We ran r2SCAN+rVV10 on the band of the bend of OH bonded to two Zn (one mode per cell) at the reacting site after the step O-H* + O-SiH3* → (O)2SiH2* + H2 (earlier: SiH3(NiPr2) binds at O-H and loses NiPr2 as HNiPr2) on amorphous InGaZnO<sub>4</sub> surface carrying 6.9 × 10¹⁴ OH/cm² (1.2 nm² surface cell) (remark: not checked against measurements; one small patch, and a learned potential made the glass; the product may have lower forms) and found that its IR intensity per cell with the field normal to the surface is 5.8 km/mol. When the band of the Si-O stretch of OH bonded to Si (mixed with the bend of OH bonded to Si; motion of the slab's own bonds; 7 modes per cell) at the reacting site before the step O-SiMe3* + BCl3 → O-BCl2* + SiMe3Cl (earlier: SiMe3(NMe2) binds at O-H and loses NMe2 as HNMe2) on α-cristobalite SiO<sub>2</sub>(101) with a single-silanol density of 4.9 nm⁻² (1.6 nm² surface cell) is calculated with rev-vdW-DF2 (remark: not checked against measurements), the IR intensity per cell with the field normal to the surface is 490 km/mol. We ran rev-vdW-DF2 on the band of the bend of SiH bonded to three Ru (mixed with the wag of H bonded to Ru and Si; antisymmetric stretch of H bonded to Ru and Si; the 3rd highest in wavenumber of 3 such; one mode per cell) at the reacting site before the step Cl* + SiH3* → SiH3Cl (earlier: SiH3Cl dissociates at its bond to Cl) on bare ruthenium (0001) substrate (1.0 nm² surface cell) (remark: not checked against measurements) and found that its IR intensity per cell with the field normal to the surface is 0.4 km/mol. We ran rev-vdW-DF2 on the band of the Si-H stretch of SiH bonded to three Si (one mode per cell) beside the reacting site before the step SiH2Cl2(g) → SiHCl2* + H* (at two bonded surface atoms (bare Ge and bare Ge)) on otherwise H-saturated Si(110) surface (1.3 nm² surface cell) (remark: not checked against measurements) and found that its IR intensity per cell with the field normal to the surface is 11 km/mol. When the band of the antisymmetric deformation of CH3 bonded to Si (6 modes per cell) at the reacting site after the step O-H* + SiMe3(NMe2) → O-SiMe3* + HNMe2 on amorphous HfO2 with 6.7 OH per nm² (1.2 nm² cell) is calculated with rev-vdW-DF2 (remark: not checked against measurements; one small patch, and a learned potential made the glass; the product may have lower forms), the IR intensity per cell with the field normal to the surface is 2.9 km/mol. We ran r2SCAN+rVV10 on the band of the antisymmetric N-C stretch of CH3 bonded to N (2 modes per cell) at the reacting site after the step N-H* + SiMe2(NMe2)2 → N-SiMe(NMe2)2* + CH4 on (0001) face of beta-Si<sub>3</sub>N<sub>4</sub> carrying 6.0 NH<sub>2</sub> sites and 6.0 NH sites per nm² (1.5 nm² surface cell) (remark: not checked against measurements; the product may have lower forms) and found that its IR intensity per cell with the field normal to the surface is 22 km/mol. When the band of the symmetric Si-C stretch of CH3 bonded to Si (one mode per cell) at the reacting site after the step S-H* + SiMe3(NMe2) → S-SiMe3* + HNMe2 on (2×1)-reconstructed Ge(100) surface with each dimer capped by one SH and one H and all SH on the same side of the row (1.3 nm² surface cell) is calculated with GGA-PBEsol (remark: not checked against measurements; the product may have lower forms; rough, from few k-points), the per-cell infrared absorption intensity summed over x and y in the surface plane is 5.5 km/mol.